Computed values

Q: What does PBEsol + harmonic transition-state theory on rescaled r2SCAN geometries and vibrations give for Br migration by the interstitial mechanism in OsAl (Pm-3m) (under 1 bar of Br2, as if the solution stayed dilute and no compound formed) (remark: not checked against measurements; the small cell strains the interstitial, raising its energy; the small cell strains the saddle, raising its energy)?
A: The log10 of the permeability in atoms/(m s) (100 °C) is -102.0, the log10 of the permeability in atoms/(m s) (400 °C) is -48.8 and the log10 of the permeability in atoms/(m s) (800 °C) is -24.1.

Task: estimate the RPBE + harmonic transition-state theory on rescaled r2SCAN geometries and vibrations result for Cl migration by the interstitial mechanism in V (Im-3m) (under 1 bar of Cl2, as if the solution stayed dilute and no compound formed) (remark: not checked against measurements; run without spin, though r2SCAN would give the crystal moments).
Answer: log10 of the permeability in atoms/(m s) (100 °C) -11.6, log10 of the permeability in atoms/(m s) (400 °C) 1.4 and log10 of the permeability in atoms/(m s) (800 °C) 7.4

Task: estimate the RPBE + harmonic transition-state theory on rescaled r2SCAN geometries and vibrations result for I hopping between interstitial positions in Pt (Fm-3m, no. 225) (I displaces a lattice Pt atom and takes its site en route, I2 pressure of 1 bar, dilute-solution approximation, compound formation neglected) (remark: not checked against measurements; run without spin, though r2SCAN would give the crystal moments; the small cell strains the interstitial, raising its energy; the small cell strains the saddle, raising its energy; one saddle of the network is mostly a move of host atoms, with an assumed prefactor).
Answer: log10 of the permeability in atoms/(m s) (100 °C) -85.0, log10 of the permeability in atoms/(m s) (400 °C) -39.0 and log10 of the permeability in atoms/(m s) (800 °C) -17.6

Q: What does r2SCAN+rVV10 + harmonic transition-state theory on rescaled r2SCAN geometries and vibrations give for F migration by the interstitial mechanism in Ta5N6 (P63/mcm) (in the fastest direction, along [001], under 1 bar each of HF and H2, as if the solution stayed dilute and no compound formed) (remark: not checked against measurements; the real crystal is probably full of vacancies, unlike this ideal one; one saddle of the network is mostly a move of host atoms, with an assumed prefactor)?
A: The log10 of the permeability in atoms/(m s) (100 °C) is -48.8, the log10 of the permeability in atoms/(m s) (400 °C) is -19.4 and the log10 of the permeability in atoms/(m s) (800 °C) is -5.8.

Task: estimate the r2SCAN+rVV10 + harmonic transition-state theory on rescaled r2SCAN geometries and vibrations result for N hopping between interstitial positions in TiC (Fm-3m, no. 225) (ground state N on a C site with the C atom pushed out, 1 bar each of NH3 and H2, dilute limit, no compound formation) (remark: not checked against measurements; the lowest interstitial has a host atom off its site, which may take a high barrier to reach; in the undisturbed crystal it would dissolve less, bind to vacancies much more strongly and perhaps move faster).
Answer: log10 of the permeability in atoms/(m s) (100 °C) -40.3, log10 of the permeability in atoms/(m s) (400 °C) -11.8 and log10 of the permeability in atoms/(m s) (800 °C) 1.7

Task: estimate the PBEsol + harmonic transition-state theory on rescaled r2SCAN geometries and vibrations result for F hopping between interstitial positions in MoC (P-6m2, no. 187) (migration through the C site with F kicking out its occupant, in the [001] direction of maximum diffusivity, HF/H2 atmosphere at 1 bar per gas, extrapolated from infinite dilution without compound formation) (remark: not checked against measurements).
Answer: log10 of the permeability in atoms/(m s) (100 °C) -85.7, log10 of the permeability in atoms/(m s) (400 °C) -39.5 and log10 of the permeability in atoms/(m s) (800 °C) -18.0

Task: estimate the PBEsol + harmonic transition-state theory on rescaled r2SCAN geometries and vibrations result for S hopping between interstitial positions in MoN (Pnma, no. 62) (kick-out configuration with S in place of N at the energy minimum, transport along the fastest axis [010], H2S/H2 atmosphere with 1 bar of each gas, hypothetical dilute solution with no compound forming) (remark: not checked against measurements; the defect's cell may have distorted, which slightly raises its energy; the small cell strains the interstitial, raising its energy; the barrier along one axis is at rougher settings; a lower path may have been missed).
Answer: log10 of the permeability in atoms/(m s) (100 °C) -101.4, log10 of the permeability in atoms/(m s) (400 °C) -47.6 and log10 of the permeability in atoms/(m s) (800 °C) -22.6

Task: estimate the RPBE + harmonic transition-state theory on rescaled r2SCAN geometries and vibrations result for B hopping between interstitial positions in V2N (P-31m, no. 162) (fastest diffusion direction, in the (001) plane, p(B2H6) = p(H2) = 1 bar, assuming a dilute solution and no compound formation) (remark: not checked against measurements; the lowest interstitial has a host atom off its site, which may take a high barrier to reach; in the undisturbed crystal it would dissolve less, bind to vacancies more strongly and perhaps move faster; one saddle of the network is mostly a move of host atoms, with an assumed prefactor; beyond the dilute limit, so only a formal value).
Answer: log10 of the permeability in atoms/(m s) (400 °C) 5.6 and log10 of the permeability in atoms/(m s) (800 °C) 13.8

Q: What does r2SCAN + harmonic transition-state theory give for He hopping between interstitial positions in Ni2Si (Pnma, no. 62) (at 1 bar He, parallel to [010] (fastest direction), dilute-solution model ignoring compound formation) (remark: not checked against measurements; an unconverged hop may be higher)?
A: The log10 of the permeability in atoms/(m s) (100 °C) is -54.4, the log10 of the permeability in atoms/(m s) (400 °C) is -23.0 and the log10 of the permeability in atoms/(m s) (800 °C) is -8.4.

Q: What does RPBE + harmonic transition-state theory on rescaled r2SCAN geometries and vibrations give for Ar hopping between interstitial positions in Ti (P6_3/mmc, no. 194) (fastest in-plane direction within (001), 1 bar Ar, dilute limit, no compound formation) (remark: not checked against measurements)?
A: The log10 of the permeability in atoms/(m s) (100 °C) is -83.9, the log10 of the permeability in atoms/(m s) (400 °C) is -39.3 and the log10 of the permeability in atoms/(m s) (800 °C) is -18.6.

Task: estimate the r2SCAN+rVV10 + harmonic transition-state theory on rescaled r2SCAN geometries and vibrations result for Br migration by the interstitial mechanism in TiAlN2 (I41/amd) (at rest Br takes a site of N and pushes that atom out, in the fastest direction, within the (001) plane, under 1 bar of Br2, as if the solution stayed dilute and no compound formed) (remark: not checked against measurements; the small cell strains the interstitial, raising its energy; the small cell strains the saddle, raising its energy; one saddle of the network is mostly a move of host atoms, with an assumed prefactor; a lower path may have been missed).
Answer: log10 of the permeability in atoms/(m s) (100 °C) -173.6, log10 of the permeability in atoms/(m s) (400 °C) -88.9 and log10 of the permeability in atoms/(m s) (800 °C) -49.6

Task: estimate the PBEsol + harmonic transition-state theory on rescaled r2SCAN geometries and vibrations result for I hopping between interstitial positions in Ni3Si (Pm-3m, no. 221) (ground state I on a Si site with the Si atom pushed out, 1 bar each of HI and H2, dilute limit, no compound formation) (remark: not checked against measurements; the lowest interstitial has a host atom off its site, which may take a high barrier to reach; the whole cell distorts with the interstitial, so it may depend much on the cell's size; the small cell strains the interstitial, raising its energy; the small cell strains the saddle, raising its energy; one saddle of the network is mostly a move of host atoms, with an assumed prefactor; a lower path may have been missed; reaching this path from the most stable site may cost more).
Answer: log10 of the permeability in atoms/(m s) (100 °C) -110.7, log10 of the permeability in atoms/(m s) (400 °C) -53.9 and log10 of the permeability in atoms/(m s) (800 °C) -27.5

Task: estimate the PBEsol + harmonic transition-state theory on rescaled r2SCAN geometries and vibrations result for C hopping between interstitial positions in Mo3Si (Pm-3n, no. 223) (CH4 and H2 partial pressures of 1 bar each, dilute-solution approximation, compound formation neglected) (remark: not checked against measurements).
Answer: log10 of the permeability in atoms/(m s) (100 °C) -36.1, log10 of the permeability in atoms/(m s) (400 °C) -7.5 and log10 of the permeability in atoms/(m s) (800 °C) 6.0

Q: What does r2SCAN + harmonic transition-state theory on rescaled RPBE geometries and vibrations give for Br hopping between interstitial positions in Ni (Fm-3m, no. 225) (ferromagnetic, HBr and H2 partial pressures of 1 bar each, assuming a dilute solution and no compound formation) (remark: not checked against measurements; the small cell strains the interstitial, raising its energy; the small cell strains the saddle, raising its energy; this functional tends to overestimate metals' moments)?
A: The log10 of the permeability in atoms/(m s) (100 °C) is -89.8, the log10 of the permeability in atoms/(m s) (400 °C) is -42.2 and the log10 of the permeability in atoms/(m s) (800 °C) is -20.1.

Q: What does r2SCAN + harmonic transition-state theory give for He hopping between interstitial positions in ZrSi2 (Cmcm, no. 63) (at 1 bar He, parallel to [001] (fastest direction), dilute-solution model ignoring compound formation) (remark: not checked against measurements; reaching this path from the most stable site may cost more)?
A: The log10 of the permeability in atoms/(m s) (100 °C) is -43.1, the log10 of the permeability in atoms/(m s) (400 °C) is -16.9 and the log10 of the permeability in atoms/(m s) (800 °C) is -4.6.

Q: What does r2SCAN+rVV10 + harmonic transition-state theory on rescaled r2SCAN geometries and vibrations give for N hopping between interstitial positions in CoSi (P2_13, no. 198) (p(N2) = 1 bar, dilute-solution approximation, compound formation neglected) (remark: not checked against measurements)?
A: The log10 of the permeability in atoms/(m s) (100 °C) is -34.8, the log10 of the permeability in atoms/(m s) (400 °C) is -11.4 and the log10 of the permeability in atoms/(m s) (800 °C) is -0.5.

Task: estimate the RPBE + harmonic transition-state theory on rescaled r2SCAN geometries and vibrations result for F migration by the interstitial mechanism in NbB2 (P6/mmm) (in the fastest direction, within the (001) plane, under 1 bar of F2, as if the solution stayed dilute and no compound formed) (remark: not checked against measurements; the real crystal is probably full of vacancies, unlike this ideal one).
Answer: log10 of the permeability in atoms/(m s) (100 °C) -39.7, log10 of the permeability in atoms/(m s) (400 °C) -14.2 and log10 of the permeability in atoms/(m s) (800 °C) -2.3

Task: estimate the RPBE + harmonic transition-state theory on rescaled r2SCAN geometries and vibrations result for S hopping between interstitial positions in IrSi (Pnma, no. 62) (migration through the Si site with S kicking out its occupant, in the [001] direction of maximum diffusivity, H2S/H2 atmosphere at 1 bar per gas, extrapolated from infinite dilution without compound formation) (remark: not checked against measurements; one saddle of the network is mostly a move of host atoms, with an assumed prefactor).
Answer: log10 of the permeability in atoms/(m s) (100 °C) -45.2, log10 of the permeability in atoms/(m s) (400 °C) -16.3 and log10 of the permeability in atoms/(m s) (800 °C) -2.8

Q: What does PBEsol + harmonic transition-state theory on rescaled r2SCAN geometries and vibrations give for F hopping between interstitial positions in HfB2 (P6/mmm, no. 191) (fastest direction, in the (001) plane, at 1 bar F2, assuming a dilute solution and no compound formation) (remark: not checked against measurements)?
A: The log10 of the permeability in atoms/(m s) (100 °C) is -45.6, the log10 of the permeability in atoms/(m s) (400 °C) is -17.2 and the log10 of the permeability in atoms/(m s) (800 °C) is -4.0.

Q: What does PBEsol + harmonic transition-state theory on rescaled r2SCAN geometries and vibrations give for Cl hopping between interstitial positions in WSi2 (I4/mmm, no. 139) (fastest direction, in the (001) plane, at 1 bar Cl2, assuming a dilute solution and no compound formation) (remark: not checked against measurements)?
A: The log10 of the permeability in atoms/(m s) (100 °C) is -116.0, the log10 of the permeability in atoms/(m s) (400 °C) is -56.4 and the log10 of the permeability in atoms/(m s) (800 °C) is -28.8.

Q: What does PBEsol + harmonic transition-state theory on rescaled r2SCAN geometries and vibrations give for F hopping between interstitial positions in Ta2C (P-3m1, no. 164) (fastest diffusion direction, in the (001) plane, p(HF) = p(H2) = 1 bar, assuming a dilute solution and no compound formation) (remark: not checked against measurements; one saddle of the network is mostly a move of host atoms, with an assumed prefactor)?
A: The log10 of the permeability in atoms/(m s) (100 °C) is -31.3, the log10 of the permeability in atoms/(m s) (400 °C) is -9.6 and the log10 of the permeability in atoms/(m s) (800 °C) is 0.5.

Q: What does r2SCAN+rVV10 + harmonic transition-state theory on rescaled r2SCAN geometries and vibrations give for Br migration by the interstitial mechanism in TiSi2 (Cmcm) (at rest Br takes a site of Si and pushes that atom out, in the fastest direction, along [001], under 1 bar each of HBr and H2, as if the solution stayed dilute and no compound formed) (remark: not checked against measurements; the lowest interstitial has a host atom off its site, which may take a high barrier to reach; the small cell strains the saddle, raising its energy; one hop wasn't confirmed by a DFT saddle, so a barrier may be higher; a lower path may have been missed; reaching this path from the most stable site may cost more)?
A: The log10 of the permeability in atoms/(m s) (100 °C) is -110.0, the log10 of the permeability in atoms/(m s) (400 °C) is -53.4 and the log10 of the permeability in atoms/(m s) (800 °C) is -27.0.

Q: What does RPBE + harmonic transition-state theory on rescaled r2SCAN geometries and vibrations give for N hopping between interstitial positions in Ag (Fm-3m, no. 225) (NH3 and H2 partial pressures of 1 bar each, dilute-solution approximation, compound formation neglected) (remark: the same calculation in r2SCAN missed its lab check on diffusivities)?
A: The log10 of the permeability in atoms/(m s) (100 °C) is -37.2, the log10 of the permeability in atoms/(m s) (400 °C) is -9.9 and the log10 of the permeability in atoms/(m s) (800 °C) is 3.0.

Task: estimate the PBEsol + harmonic transition-state theory on rescaled r2SCAN geometries and vibrations result for Cl hopping between interstitial positions in Au (Fm-3m, no. 225) (p(Cl2) = 1 bar, dilute-solution approximation, compound formation neglected) (remark: not checked against measurements; the small cell strains the interstitial, raising its energy; the small cell strains the saddle, raising its energy; the barrier differs much at the rougher settings that chose the path).
Answer: log10 of the permeability in atoms/(m s) (100 °C) -33.4, log10 of the permeability in atoms/(m s) (400 °C) -10.2 and log10 of the permeability in atoms/(m s) (800 °C) 0.6

Q: What does r2SCAN+rVV10 + harmonic transition-state theory on rescaled r2SCAN geometries and vibrations give for O hopping between interstitial positions in Re (P6_3/mmc, no. 194) (along [001], where transport is fastest, 1 bar O2 atmosphere, treated as an ideal dilute solution without compound formation) (remark: the same calculation in r2SCAN missed its lab check on diffusivities; reaching this path from the most stable site may cost more)?
A: The log10 of the permeability in atoms/(m s) (100 °C) is 1.1, the log10 of the permeability in atoms/(m s) (400 °C) is 8.4 and the log10 of the permeability in atoms/(m s) (800 °C) is 11.9.

Q: What does r2SCAN+rVV10 + harmonic transition-state theory on rescaled r2SCAN geometries and vibrations give for Cl hopping between interstitial positions in TiB2 (P6/mmm, no. 191) (fastest direction, in the (001) plane, at 1 bar Cl2, assuming a dilute solution and no compound formation) (remark: not checked against measurements; one hop wasn't confirmed by a DFT saddle, so a barrier may be higher)?
A: The log10 of the permeability in atoms/(m s) (100 °C) is -159.2, the log10 of the permeability in atoms/(m s) (400 °C) is -80.5 and the log10 of the permeability in atoms/(m s) (800 °C) is -44.0.

Q: What does r2SCAN+rVV10 + harmonic transition-state theory on rescaled r2SCAN geometries and vibrations give for P hopping between interstitial positions in VSi2 (P6_222, no. 180) (P kicks out Si and occupies its site en route, parallel to [001], the direction of fastest transport, in 1 bar P2, dilute-solution approximation, ignoring compound precipitation) (remark: not checked against measurements; one saddle of the network is mostly a move of host atoms, with an assumed prefactor; a lower path may have been missed)?
A: The log10 of the permeability in atoms/(m s) (100 °C) is -42.3, the log10 of the permeability in atoms/(m s) (400 °C) is -15.6 and the log10 of the permeability in atoms/(m s) (800 °C) is -3.2.

Task: estimate the r2SCAN+rVV10 + harmonic transition-state theory on rescaled r2SCAN geometries and vibrations result for Br migration by the interstitial mechanism in RuAl (Pm-3m) (under 1 bar each of HBr and H2, as if the solution stayed dilute and no compound formed) (remark: not checked against measurements; the small cell strains the interstitial, raising its energy; the small cell strains the saddle, raising its energy).
Answer: log10 of the permeability in atoms/(m s) (100 °C) -94.0, log10 of the permeability in atoms/(m s) (400 °C) -44.5 and log10 of the permeability in atoms/(m s) (800 °C) -21.5